crystal & theory & remark & result \\
\hline
Mo(321) with adsorbed Mo(CH2CHCH2)(CO)2 & rev-vdW-DF2 & - & d_min(Mo_ads-Mo_surf) 2.62 angstrom; shortest C-Mo distance (adsorbate C, surface Mo) 2.16 angstrom; shortest O-Mo distance (adsorbate O, surface Mo) 2.12 angstrom; longest Mo-C bond length in the adsorbate 2.42 angstrom; r_max(C–C), adsorbate-internal bonds 1.50 angstrom; longest C-O bond length in the adsorbate 1.41 angstrom \\
MoF4 on the Si-terminated (110) surface of Mo5Si3 & rev-vdW-DF2 & - & d_min(Mo_ads-Mo_surf) 2.39 angstrom; shortest Mo-Si distance (adsorbate Mo, surface Si) 2.70 angstrom; shortest F-Si distance (adsorbate F, surface Si) 1.73 angstrom; shortest F-Mo distance (adsorbate F, surface Mo) 2.16 angstrom; longest Mo-F bond length in the adsorbate 2.26 angstrom \\
Mo((CH3)3CN)2(NH3) adsorbed on Mo/N-terminated β-Mo2N(001) & rev-vdW-DF2 & the program warned about an electronic state & d_min(Mo_ads-Mo_surf) 2.52 angstrom; shortest N-Mo distance (adsorbate N, surface Mo) 2.04 angstrom; r(C–C) within the adsorbate 1.54 angstrom; longest Mo-N bond length in the adsorbate 2.32 angstrom; r(C–N) within the adsorbate 1.46 angstrom \\
MoF3 on the Si-terminated (110) surface of Mo3Si & rev-vdW-DF2 & - & d_min(Mo_ads-Mo_surf) 2.45 angstrom; shortest Mo-Si distance (adsorbate Mo, surface Si) 2.56 angstrom; shortest F-Si distance (adsorbate F, surface Si) 1.74 angstrom; longest Mo-F bond length in the adsorbate 2.24 angstrom \\